DFT results

Formula & Symmetry & Case & Theory & Result \\
\hline
C2H8ClN5O & P-1 & at 6 GPa & HSE06+D3 & calculated bandgap 5.54 eV \\
tetragonal Sr$_{3}$HfFe$_{2}$O$_{9}$ & No. 123 & - & HSE06 & largest local magnetic moment (spin contribution) 3.721 μB \\